Computed values

| Compound | Symmetry | System | Functional | Remark | Lattice thermal conductivity at 300 K (with only the defect's force-constant change) [W/(m K)] |
|---|---|---|---|---|---|
| 3C-SiC | F-43m | Sr on Si's site, charge +2, 2 unpaired electrons, no free-carrier scattering, 1e20 defects/cm³ | PBEsol (partly with r2SCAN force constants) + T-matrix and Boltzmann transport | the same calculation in r2SCAN missed its lab check on dopants that give free carriers; the defect's scattering is probably a little low; leaves out scattering by the defect's spin or reorientation; may not be converged in the phonon mesh; from a small supercell, whose images affect the defect strongly | 141 |